First-principles data

| Crystal | System | Functional | Remark | Result |
|---|---|---|---|---|
| clean ruthenium (0001) surface | reaction HfCp(OMe)3 → Hf(C5H5)(OMe)2* + OMe* (HfCp(OMe)3 = (cyclopentadienyl)trimethoxohafnium), simulation cell cross-section 1.01 nm² | r2SCAN+rVV10 | not checked against measurements | reaction energy from the separated reactants to the adsorbed products, with the surface annealed -2.85 eV |
| reaction step from AlH3Cl* and MoOCl2* to MoHOCl2* and AlH2Cl* on the Mo(110) facet | - | optB88-vdW//rev-vdW-DF2 | this method puts whole depositions too far uphill; a bond is so stretched that an adsorbate may be little more than its pieces; a pose with a barely broken bond is lower | reaction energy E_rxn, non-interacting separate adsorbates -0.37 eV |